When a C atom (in C5H5Mg; bonded to H, 2 C and Mg; one of 5 alike) of the adsorbed product of the step O-H* + MgCp2 → O-Mg(C5H5)* + CpH on (101)-oriented α-cristobalite SiO2 with a single-silanol surface concentration of 4.9 × 10¹⁴ cm⁻² (coverage 0.61 per nm²) is calculated with HSE06 ΔSCF on r2SCAN+rVV10 geometries (remark: its lab check passed, but had no case like this; the product may have lower forms), the core-level C 1s binding energy (from the vacuum level of the adsorbate-free surface, calibrated to one measured line) is 289.64 eV.

When a C atom (bonded to 3 H and N; one of 2 alike) of intact adsorbed HNMe2 on Ru(0001)-(2×2) with 0.25 ML of O in hcp sites (coverage 0.99 per nm²) is calculated with RPBE ΔSCF on r2SCAN+rVV10 geometries (remark: its lab check passed, but had no case like this), the core-level C 1s binding energy (from the Fermi level, calibrated to one measured line) is 285.47 eV.

We ran HSE06 ΔSCF on r2SCAN+rVV10 geometries on a C atom (in a molecule with no bond to the surface; bonded to 2 O and C) of intact adsorbed CF3COOH on a-Al2O3 (7.2 OH/nm²) (coverage 0.90 per nm²) (remark: its lab check passed, but had no case like this; one small patch, and a learned potential made the glass; the surface is metastable, as it has a lower form; at best metastable, as a reacted form is lower; less sure, as electrons probably drifted into a level that the hole pulls down) and found that its core-level C 1s binding energy (from the vacuum level of the adsorbate-free surface, calibrated to one measured line) is 294.99 eV.

When a C atom (in C4H12NSi; bonded to 3 H and N; one of 2 alike) of reacted SiMe3(NMe2) (split into C4H12NSi (on Ir and O) and CH3 (on O)) on Ir(111) with a quarter monolayer of O adsorbed at fcc hollows in a (2×2) pattern (coverage 0.98 per nm²) is calculated with r2SCAN ΔSCF on r2SCAN+rVV10 geometries (remark: its lab check passed, but had no case like this; other products may be lower), the core-level C 1s binding energy (from the Fermi level, calibrated to one measured line) is 285.21 eV.

When a C atom (bonded to 3 H and C; one of 4 alike) of intact adsorbed Si(OEt)4 on surface-hydroxylated m-HfO2(-111) (2.3 OH_t and 2.3 OH_br per nm²) (coverage 0.76 per nm²) is calculated with HSE06 ΔSCF on r2SCAN+rVV10 geometries (remark: its lab check passed, but had no case like this), the core-level C 1s binding energy (from the vacuum level of the adsorbate-free surface, calibrated to one measured line) is 289.75 eV.

When a C atom (bonded to 3 H and Al; one of 2 alike) of intact adsorbed AlMe2Cl on clean Mo(110) surface (coverage 0.89 per nm²) is calculated with r2SCAN ΔSCF on r2SCAN+rVV10 geometries (remark: its lab check passed, but had no case like this; at best metastable, as a reacted form is lower), the core-level C 1s binding energy (from the Fermi level, calibrated to one measured line) is 283.47 eV.